## free-standing (101)-oriented anatase TiO2 film (I41/amd, 6 cation layers thick), 2×1 cell, bare, doped with 1 Zr for Ti per 39 Å² cell, dopants in the outermost cation layer
r2SCAN+rVV10 results
remark: this method missed its lab check
segregation energy from the film's middle (negative if favorable): -0.109 eV per Zr